Simulation summary

Within r²SCAN, the (01-18) facet of Zr4C3N [R-3m, no. 166] is found to have a work function of 3.27 eV. Within r²SCAN, the (201) surface of Sc8Ni2Ru [C2/m] (no spin) is found to have a work function of 2.88 eV. Within r²SCAN+rVV10, the (131) facet of Na2Hf3Te6 [C2/m, no. 12] is found to have a work function of 3.96 eV. The (001) facet of Nb3Cu2 [I4/mmm, no. 139] was studied in GGA-PBEsol, where its work function equals 4.68 eV. The (116) facet of TiFe2Al5 [I4/mmm, no. 139] was studied in r²SCAN, where its work function equals 4.33 eV. The (120) facet of ZrBi2 [Pnnm, no. 58] was studied in r²SCAN, where its work function equals 4.18 eV. The (111) facet of L21 Ni2NbAl (no spin) was studied in r²SCAN, where its work function equals 4.58 eV. Within r²SCAN, the (10-11) surface of SrGa2 [P6/mmm] is found to have a work function of 3.37 eV. The (312) facet of V6MnGa [Pm-3, no. 200] was studied in r²SCAN, where its work function equals 3.89 eV. The (102) facet of FeB-type HfB was studied in r²SCAN, where its work function equals 4.06 eV. The (100) surface of Ag8GaAl2 [C2/m] was studied in r²SCAN, where its work function equals 4.24 eV. The (131) surface of BaGaN [Cmcm] was studied in r²SCAN, where its work function equals 3.90 eV.